When the recoil ejection of HfBr2 from the surface of initially bare monoclinic HfO2(-111), then modified (O replaced by 2 Br: 3.1 per nm²) (kick along the outward normal to the group HfBr2 as a whole with ligands that it shared with its neighbours, which has 4 Hf-O and 3 Br-Hf bonds to the surface and whose Hf lies 2.50 Å below the highest atom, 1.31 nm² cell at 0 K, one trajectory after a recoil of 30.62 eV, the departing fragment being the kicked atoms with any ligands that hung on them, less any that have broken away) is calculated with r2SCAN molecular dynamics, the restoring (binding) force on the ejecting fragment at 13.89 fs is 7.18 eV/Å, the restoring (binding) force on the ejecting fragment at 25.18 fs is 7.70 eV/Å, the restoring (binding) force on the ejecting fragment at 39.43 fs is 6.84 eV/Å, the restoring (binding) force on the ejecting fragment at 54.51 fs is 6.51 eV/Å, the restoring (binding) force on the ejecting fragment at 70.46 fs is 6.91 eV/Å and the restoring (binding) force on the ejecting fragment at 90.18 fs is 7.54 eV/Å.
We ran r2SCAN molecular dynamics on the recoil ejection of Cu from the surface of (110) surface of copper, initially bare, with 8.4 chlorine atoms added per square nanometer (kick along the outward normal to the Cu atom, which has 7 Cu-Cu and 2 Cu-Cl bonds to the surface and lies 1.82 Å below the highest atom, 0.72 nm² cell at 0 K, one trajectory after a recoil of 6.24 eV, the departing fragment being the kicked atoms with any ligands that hung on them, less any that have broken away) and found that its restoring (binding) force on the ejecting fragment at 105.14 fs is 1.65 eV/Å, its restoring (binding) force on the ejecting fragment at 131.29 fs is 0.20 eV/Å and its restoring (binding) force on the ejecting fragment at 162.55 fs is 2.19 eV/Å.